Formula & Symmetry & System & Theory & Remark & Result \\
\hline
breaking of the Y-O bond in a cluster model of Y₂O₃, YCl₂(H₂O)-OY(OH)₂(H₂O), on reaction with HCl in the aqueous phase & - & pathway with the new ligand coordinating to the metal first, 3 additional explicit waters, preformed etchant complex at 1 mol/L & ωB97M-V/SMD//B3LYP-D4 & this method missed its lab check; the metal has fewer neighbors than in many solids, so may react far more easily than its film; the metal may hold too few waters; ωB97M-V's barriers on metals are below measured ones; forms with a further bridge, which can be much lower, were left out & Gibbs energy barrier at 25 °C (largest rise from the reactants or any minimum reached first) 52.0 kJ/mol; log10 of the Eyring rate per bond in s⁻¹ (25 °C, 1 mol/L of preassociated etchant) 3.7 \\
the aqueous cleavage of the Si-C bond of SiF3-CH2Si(OH)3 (a cluster model of SiC or SiCO) by HF2⁻ & - & 3 further explicit waters, etchant at 1 mol/L, associative path & ωB97M-V/SMD//B3LYP-D4 & this method missed its lab check & electronic energy of the product complex relative to the separated reactants -216.6 kJ/mol \\
amorphous In2O3 & - & O atom (bonded to 3 In; 3.30 Å from the defect) at an O vacancy with one H 3.3 Å away (charge -1; as H on metal; the missing O was bonded to 3 In; the metals nearest to the vacant site are In at 1.4 Å, In at 1.9 Å, In at 2.3 Å, In at 3.1 Å and In at 3.8 Å) & LAK on r2SCAN geometries & such values missed their lab check; a learned potential made the glass; metals trap two of the electrons, and in HSE06 such forms are almost never as stable as charge +1 & quadrupole coupling C_Q of ¹⁷O 4.49 MHz \\
a-In-Ga-O (cation ratio In:Ga = 1:1) & - & In atom (bonded to 5 O at 2.11 to 2.21 Å), quenched structure 8, no defects & r2SCAN with semicore states & such values missed their lab check, which had only other elements; a learned potential made the glass & quadrupole coupling C_Q of ¹¹⁵In 139 MHz \\
hydroxylated wurtzite ZnO(0001) (5.6 bridging OH/nm²) & - & Zn atom (in HOZn; bonded to O, and to 2 O of the surface) of the adsorbed product of the step O-ZnMe* + H2O → O-Zn(OH)* + CH4 (earlier: ZnMe2 binds at O-H and loses Me as CH4), surface concentration Γ = 0.92 nm⁻² & r2SCAN ΔSCF on r2SCAN+rVV10 geometries & its lab check passed, but had no case like this; the slab has an unscreened polarization field; the slab's own field lowers the top's lines by roughly 0.2 eV against the substrate's; the product may have lower forms & core-level Zn 2p3/2 binding-energy shift (relative to the substrate's own line) 1.07 eV; initial-state part of the Zn 2p3/2 shift (relative to the substrate's own line) 0.99 eV \\
parallel bilayer of CdI2-type ZnCl2 on GaS sliding from AbbA BcA to AbbA CaB stacking & - & stacking order: bottom → top, anions: uppercase, in-plane lattices: strained to match & r2SCAN+rVV10 & not checked against measurements & lattice constant 3.559 Å; biaxial strain of the GaS layer -0.49 %; biaxial strain of the CdI2-type ZnCl2 layer 0.92 %; change in the electrostatic potential step (vacuum above minus below) 4.1 mV; switchable 2D polarization (half the magnitude of the change in the vertical dipole per area) 0.018 pC/m; interlayer binding energy (in AbbA BcA stacking) 13.71 meV/Å² \\
rutile GeO₂ & P4₂/mnm, #136 & iron substitutional on germanium, total magnetic moment 2 μB for q = 0 and 3 μB for q = -1, metastable configuration at q = -1 & HISS & a lower electronic state was found; this method missed its lab check & transition level above valence band (0/-1) 1.95 eV; transition level below conduction band (0/-1) 3.08 eV \\
SiBrI* dissociation into SiBr* + I* on ScSi(010) (Sc/Si termination, c < a < b setting) & - & - & harmonic transition-state theory on RPBE//rev-vdW-DF2 & no saddle was found on the path; further bonds break past the saddle & log10 of the forward rate constant in s⁻¹ (200 °C) 11.7; log10 of the forward rate constant in s⁻¹ (300 °C) 12.0; log10 of the forward rate constant in s⁻¹ (400 °C) 12.3 \\
baddeleyite-type HfO₂ & - & defect pair of a silicon substitutional on hafnium and a lutetium substitutional on hafnium, charge 0, spin 1/2, about C1 symmetry, nucleus: O with 1 Si at 1.74 Å, 1 Hf at 2.24 Å and 1 Lu at 2.85 Å, 2.12 Å from the atom with the most spin & r2SCAN on HSE06 geometries & a lower, rearranged state exists & quadrupole coupling eQVzz/h of ¹⁷O 7.93 MHz; net spin on the atom (in its Voronoi cell) 0.461 electrons \\
model 2 of an amorphous SiO₂ film on amorphous InGaZnO₄ & - & O atom (bonded to 2 Ga at 1.84 to 1.86 Å and 1 Zn at 2.06 Å; 2.6 Å from the defect's centre; 3.3 Å into the amorphous InGaZnO4 from the interface) at an O vacancy with 2 N in place of 2 O beside it (charge +5; spin moment 1 μB; 4.0 Å into the amorphous InGaZnO4 from the interface) in a stack & r2SCAN ΔSCF on HSE06 geometries & atoms' shifts narrowly missed their lab check; one small model of the interface; the mean of any spin-split line; includes a wider rearrangement of the stack; an unsure alignment; atoms move off their sites; the defect has rebonded away from its first site & core-level O 1s binding-energy shift (relative to the mean line inside the amorphous InGaZnO4 without the defect) 1.38 eV \\
amorphous Ga-Zn oxide (Ga:Zn = 1:5) & - & O atom (neighbours Zn at 1.92 Å (which has 4 O), Zn at 1.94 Å (4 O), Zn at 1.99 Å (4 O), Zn at 2.03 Å (4 O)), defect-free, quenched sample 6, 1 eV broadening, energy scale calibrated to ZnO's measured peak & r2SCAN with a full core hole & not checked against measurements; a learned potential made the glass & peak cross-section of the O K-edge absorption (1st of 3 peaks) 0.99 Mb; peak cross-section of the O K-edge absorption (2nd of 3 peaks) 1.11 Mb; peak cross-section of the O K-edge absorption (3rd of 3 peaks) 0.44 Mb \\
an N dangling bond (backed by three Ga) with added F near the interface of Si3N4 on the polar faces of GaN & - & 1.1 Å into the GaN from interface 2, the N face, (000-1), of GaN against Si3N4 & r2SCAN & one site in one model; the site was built around H, so may be tight; a lower structure may be missing; a nearby site is lower; a lower state of another sort isn't counted; not checked against measurements & binding energy (positive if bound) relative to a free F atom (charge 0 before and after) 2.65 eV; binding energy (positive if bound) relative to a free F atom (Fermi level at the VBM of GaN) 2.65 eV \\
bare (100)-oriented MgO surface & - & one impact of a neutral 25 eV H atom, incident along the normal, aimed at a point 0.1 Å from the highest Mg atom, on a line that passes 0.10 Å from Mg at the top and 0.09 Å from O 2.1 Å below the top, slab at 0 K, depths below the host's highest atom, negative above it & r2SCAN molecular dynamics & the pseudopotentials make the closest collision's repulsion too high; one trajectory, not a mean & distance from the projectile to its nearest atom (at 5.6 fs) 1.11 Å; distance from the projectile to its nearest atom (at 6.6 fs) 1.80 Å; distance from the projectile to its nearest atom (at 7.6 fs) 2.48 Å; distance from the projectile to its nearest atom (at 8.5 fs) 2.89 Å; distance from the projectile to its nearest atom (at 9.5 fs) 3.37 Å \\
a-InGaZnO (In:Ga:Zn = 10:1:1) & - & Ga atom (bonded to 5 O; 3.27 Å from the defect) at an O vacancy with one H 2.6 Å away (charge -1; as H on metal; the missing O was bonded to 3 In; the metals nearest to the vacant site are In at 1.9 Å, In at 2.2 Å, In at 2.3 Å, In at 2.9 Å and Zn at 3.2 Å) & HSE06 on r2SCAN geometries & such values missed their lab check; a learned potential made the glass; it may ionize in a larger cell; metals trap two of the electrons, and in HSE06 such forms are almost never as stable as charge +1 & quadrupole coupling C_Q of ⁷¹Ga -22.0 MHz \\
Si₅₂N₅₆H₁₆ supercell representing Si-rich amorphous SiN:H with 13 at% H & - & reaction Si-N + HCl → Si-Cl + H-N of one molecule with one Si-N bond, attack on Si bonded to 4 N, cleaving one typical 1.71 Å bond to N that links 3 Si, at 105° and 117° to that bond & r2SCAN+rVV10 & the glass is a bond-switching model; the attacked bond doesn't fully break & zero-point correction to the transition-state energy (relative to the free gas and the empty glass) 0.00 eV; zero-point correction to the reaction energy (from the free gas and the empty glass) 0.17 eV \\
(110)-oriented GaP with a clean surface & - & etch step COF2(g) → COF (on 1 P) + F (on 1 Ga) (COF2 breaking its C-F bond), 1.25 nm² slab cell & HSE06-D3(BJ)//r2SCAN+rVV10 & not checked against measurements; the path starts from an adduct; the saddle covers only a later part of the step & activation barrier (from the adsorbed state) 0.18 eV; transition-state energy (relative to the separated reactants) -0.42 eV; overall barrier (largest rise from any state to a later one) 0.18 eV \\